Computed values

## Ta₂NbIr in No. 225
DFT-PBEsol results
density of states within about 0.4 eV of the Fermi level: 0.536 states/eV per atom